compound & system & functional & remark & κ$_{lat}$ at 300 K with boundary scattering (L = 20 nm) [W/m-K] & κ$_{lat}$ at 300 K with boundary scattering (L = 100 nm) [W/m-K] & κ$_{lat}$ at 300 K with boundary scattering (L = 1000 nm) [W/m-K] \\
\hline
4H-SiC & Sb on the C site, polytype 4H, site C_h, q = +1, N$_{def}$ = 1E20 cm^-3, carrier scattering excluded, direction-averaged & PBEsol (partly with r²SCAN force constants) + T-matrix and Boltzmann transport & the same calculation in r2SCAN missed its lab check on dopants that give free carriers; the defect's scattering is probably a little low; from a small supercell, whose images affect the defect strongly & 23.5 & 47.8 & 75.3 \\